Computed values

DFT-r2SCAN run on 3C-silicon carbide [F-43m, No. 216], tantalum replacing silicon, most stable geometry for each charge state (remark: not checked against measurements) finished: charge-state +1 relaxation volume, Fermi level pinned to the valence band edge = 7.4 Å3, relaxation volume in charge state +1 with the Fermi level at the conduction band minimum = 7.0 Å3, strain derivative of the defect formation energy, dE_f/dε, for biaxial tension in the (001) plane, q = +1, E_F at the VBM = -142 meV/%, strain sensitivity of the charged-state formation energy at the VBM, q = +1, uniaxial tensile stress along [110], signed per unit tensile strain = -75 meV/%
DFT-r2SCAN run on cubic diamond (carbon), substitutional vanadium dopant, most stable geometry for each charge state finished: charge-state -1 relaxation volume, Fermi level pinned to the valence band edge = 11.4 Å3, relaxation volume in charge state -1 with the Fermi level at the conduction band minimum = 10.6 Å3, strain derivative of the defect formation energy, dE_f/dε, for biaxial tension in the (001) plane, q = -1, E_F at the VBM = -575 meV/%, strain sensitivity of the charged-state formation energy at the VBM, q = -1, uniaxial tensile stress along [110], signed per unit tensile strain = -284 meV/%